First-principles data

With DFT-r2SCAN, we obtain for ScIr₃B₂ (scandium iridium boride) (space group P6̄2m, #189) a width of the spectral range with hyperbolic behavior of 0.00 eV, a chroma C* of 2, a L* colour parameter of 73, an a* of 2, a b* of -1 and a lowest plasma energy ħω_p over all polarisations of 3.30 eV.
With Boltzmann equation in r2SCAN, we obtain for clinoenstatite (magnesium metasilicate) a relative coherence contribution to the lattice thermal conductivity at 300 K (r2SCAN) of 8.20 %, a highest-to-lowest directional ratio of lattice thermal conductivity κl at 300 K obtained by solving the BTE with r2SCAN force constants of 1.74, a lattice thermal conductivity along the least conductive direction at 300 K (BTE, r2SCAN) of 6.82 W m⁻¹ K⁻¹, a mean relative phonon linewidth at 300 K (r2SCAN) of 1.1 % and a directionally averaged lattice thermal conductivity κL at 300 K from the r2SCAN phonon BTE of 8.88 W m⁻¹ K⁻¹. When MgSiO3 (enstatite, Pbca) is measured, the thermal conductivity is 4.47 W/(m K) (293 K).